r2SCAN+rVV10 run on MgHg4S5 (I-4m2, #119), neutral Mg vacancy, in the magnesium-rich limit finished: E_form = 5.27 eV
r2SCAN+rVV10 run on WSeS (P-3m1, #164), neutral W vacancy, in the tungsten-rich limit finished: unrelaxed E_form = 6.24 eV, ΔM_net = 0.0 Bohr magnetons
r2SCAN run on GdH2 (Fm-3m), (100) surface, ending in half a plane of Gd over 2 H finished: electron work function = 2.57 eV
r2SCAN run on YAuGe (P63mc, #186), (10-10) face, outermost layer a half layer of Y, subsurface AuGe finished: surface energy = 1.49 J/m2
r2SCAN run on ZrNF (P21/c), (100) surface, ending in F over Zr finished: occupied surface-state energy relative to the VBM = 0.18 eV, mean tensile surface stress (τ11 + τ22)/2 = 1.1 N/m
r2SCAN+rVV10 run on TbZrSb (I4/mmm, #139), (101) face, outermost layer Sb, subsurface Zr finished: electron work function = 4.26 eV
HSE06 run on InAl3P4 (P-43m, #215), In vacancy finished: zero-phonon line (ZPL) for hole capture at q = -2 = 1.32 eV, reorganisation energy λ for hole capture by a centre of charge -2 = 0.28 eV, ⟨ħω⟩ (h⁺ capture, initial q = -2) = 32 meV, lower limit of the Huang-Rhys parameter for hole capture at q = -2 = 8.7, classical nonradiative hole-trapping barrier (defect charge -2 before capture) = 0.99 eV, photoluminescence peak energy for radiative recombination of a valence-band hole with the defect in charge state -2 = 1.05 eV
r2SCAN with HSE06 band edges run on diamond-cubic Ge (Fd-3m, #227), B interstitial defect (remark: further charges may be stable) finished: no. of unpaired electrons for defect charge +1 = 0.00, no. of unpaired electrons for defect charge 0 = 1, no. of unpaired electrons for defect charge -1 = 0.00
HSE06 run on Na4Ge2Se5 (P-1, #2), (001) face, outermost layer a half layer of Na, subsurface Se, from the bulk band edges finished: electron affinity (EA) = 2.40 eV
DD-RSH-CAM run on 3C-SiC (F-43m, #216), Li at the Si position finished: ε(+1/0) − Ev = 0.55 eV, Ec − ε(+1/0) = 1.90 eV, ε(0/-1) − Ev = 1.48 eV, Ec − ε(0/-1) = 0.98 eV, ε(-1/-2) − Ev = 1.94 eV, Ec − ε(-1/-2) = 0.51 eV
r2SCAN with HSE06 band edges run on Mg6ZrO8 (Fm-3m, #225), Mg on the Zr site, defect formation energy minimized over growth conditions (remark: further charges may be stable; The perfect crystal gains by a distortion that a defect or a carrier set off in another calculation, so it is probably unstable at 0 K, and these numbers are for the undistorted form) finished: midgap formation energy = -0.89 eV
r2SCAN run on Sb2O5 (C2/c, #15), (100) face, outermost layer O, subsurface Sb, from the bulk band edges finished: valence band maximum below the vacuum level = 8.06 eV
r2SCAN+rVV10 with HSE06 band edges run on δ-GeS2, Ge self-interstitial (remark: further charges may be stable) finished: ε(+2/0) − Ev = 1.50 eV, Ec − ε(+2/0) = 1.85 eV
DD-RSH-CAM run on Cd4Te3Se (R3m), interstitial H finished: ε(+1/-1) − Ev = 1.37 eV, Ec − ε(+1/-1) = 0.20 eV
r2SCAN with HSE06 band edges run on CaAl2O(BO3)2 (R-3c), Eu on Ca's site, in the growth that favours it most finished: formation energy in the +1 charge state with the Fermi level at the valence band maximum = -2.59 eV, formation energy in the 0 charge state with the Fermi level at the valence band maximum = 0.22 eV
r2SCAN run on trigonal Li2ZrF6, (10-10) face, outermost layer LiF2, subsurface ZrF2 finished: mean tensile surface stress (τ11 + τ22)/2 = 0.2 N/m